With DFT (PBEsol), we obtain for the band of the N-H stretch of weakly hydrogen-bonded NH bonded to two Si (one mode per cell) at the reacting site before the step N-H* + SiH3(NiPr2) → N-SiH3* + HNiPr2 on β-Si3N4(0001) with 6.0 NH2 and 6.0 NH per nm² (1.5 nm² cell) (remark: not checked against measurements; rough, from few k-points) an absolute IR intensity A per cell (E ∥ surface, both directions summed) of 430 km/mol.

Calculations on an F atom (bonded to Xe, and to Al of the surface) of intact adsorbed XeF2 on a-Al2O3 with OH coverage of 7.2 nm⁻² (coverage 0.90 per nm²) with PBEsol ΔSCF on r2SCAN+rVV10 geometries (remark: its lab check passed, but had no case like this; one small patch, and a learned potential made the glass; the surface is metastable, as it has a lower form; at best metastable, as a reacted form is lower; less sure, as electrons probably drifted into a level that the hole pulls down) yield a BE(F 1s) relative to E_vac of the surface prior to adsorption (single-line experimental calibration) of 690.93 eV.

Calculations on an O atom (of a hydroxyl; neighbours Ga at 1.94 Å (which has 4 O), Zn at 2.06 Å (4 O), In at 2.57 Å (6 O); H at 0.970 Å; 0.97 Å from the defect) at interstitial H (charge -1; as a hydroxyl; nearest metals Ga at 2.5 Å, Zn at 2.7 Å, In at 2.8 Å, Ga at 3.4 Å and Zn at 3.6 Å) in a-InGaZnO (In:Ga:Zn = 1:1:4) with LAK ΔSCF on r2SCAN geometries (remark: a learned potential made the glass; metals trap two of the electrons, and in HSE06 such forms are almost never as stable as charge +1; includes a lasting rearrangement of the glass; without the cell's charged background, about 0.2 eV higher per unit of positive charge) yield an O 1s chemical shift in binding energy, referenced to the average of all O sites in the defect-free film of 2.43 eV.

With CCSD(T)//ωB97X-D3(BJ), we obtain for the gas-phase dissociative electron attachment e⁻ + SiHMe3 → SiMe3 + H⁻ (remark: not checked against measurements) a thermochemical threshold E_th(0 K) of 3.29 eV.

With rev-vdW-DF2, we obtain for Zr-substitutional Hf in freestanding ML 1T-ZrSe2 a preferred charge state when the Fermi level lies at the middle of the band gap of 0.00 e.

With scalar-relativistic PBE0, we obtain for a single gas-phase pair of neutral N and Y atoms (lowest electronic state found, relative to the separate atoms) (remark: not checked against measurements) an energy relative to the separated atoms at R = 1 Å of 37.45 eV, an energy relative to the separated atoms at R = 1.1 Å of 19.91 eV, an energy relative to the separated atoms at R = 1.2 Å of 9.546 eV, an energy relative to the separated atoms at R = 1.3 Å of 3.366 eV, an energy relative to the separated atoms at R = 1.4 Å of -0.333 eV and an energy relative to the separated atoms at R = 1.5 Å of -2.487 eV.

With ωB97M-V/C-PCM//B3LYP-D4, we obtain for the aqueous oxidation of the Si-Si bond of SiH(OSiH3)(SiH3)-SiH3 (a cluster model of silicon's native oxide) by peracetic acid (3 further explicit waters, etchant at 1 mol/L, multistep oxidation) (remark: this method missed its lab check) a maximum Gibbs energy rise from the reactants or any minimum to a later transition state at 25 °C of 103.4 kJ mol⁻¹ and a log10 of the per-bond transition state theory rate in s⁻¹ at 25 °C in 1 M etchant of -5.3.

Calculations on a single gas-phase pair of neutral Ar and Lu atoms (lowest electronic state found, relative to the separate atoms) with scalar-relativistic ωB97M-V (remark: not checked against measurements) yield an energy relative to the separated atoms at R = 3.5 Å of 0.038 eV.